We ran PBEsol on r2SCAN+rVV10 geometries on a shorted capacitor of polar (Pca21) Hf0.5Zr0.5O2 (001) between Ta-ended TaN(111) electrodes (8 cation planes thick, ordered alloy, rock-salt TaN strained to fit the film, abrupt single-domain model, polarization counted from cubic fluorite, with 1/2 H added for each outermost cation at its top interface, polarized away from the top interface) (remark: not checked against measurements; an electrode reconstructed in the reference capacitor; includes any change in the interface's reconstruction) and found that its H uptake energy of the interface relative to the stoichiometric interface and H2 at 0 K, uncorrected is -0.76 eV per H added.
When a shorted capacitor of polar (Pca21) HfO2 (001) between W(110) electrodes (8 cation planes thick, bcc W strained to fit the film, abrupt single-domain model, polarization counted from cubic fluorite, with 1/2 H added for each outermost cation at its top interface, polarized away from the top interface) is calculated with r2SCAN+rVV10 (remark: not checked against measurements; includes any change in the interface's reconstruction), the H uptake energy of the interface relative to the stoichiometric interface and H2 at 0 K, uncorrected is -0.53 eV per H added.
We ran RPBE on r2SCAN+rVV10 geometries on (001)-oriented polar orthorhombic Hf0.5Zr0.5O2 (space group Pca2_1) between short-circuited oxygen-terminated RuO2(100) electrodes (8 cation planes thick, ordered alloy, rutile RuO2 strained to fit the film, abrupt single-domain model, polarization counted from cubic fluorite, with 1/2 H added for each outermost cation at its top interface, polarized toward the top interface) (remark: not checked against measurements; an electrode reconstructed; an energy is sensitive to spin; the reference film became distorted at an interface; includes any change in the interface's reconstruction) and found that its H uptake energy of the interface relative to the stoichiometric interface and H2 at 0 K, uncorrected is -0.51 eV per H added.